At the PBEsol ΔSCF on r2SCAN+rVV10 geometries level, a surface Hf atom (bonded to 5 O, and to O of the adsorbate; 1.1 Å below the adsorbate-free surface's top heavy atom) beside intact adsorbed EtCOOH on pristine (1̄11) facet of m-HfO₂ (θ = 0.76 nm⁻²) (remark: its lab check passed, but had no case like this; at best metastable, as a reacted form is lower; a bond of the surface opens; less sure for a transition metal in a compound) shows a ΔEB(Hf 4f7/2) relative to the substrate line of -0.09 eV.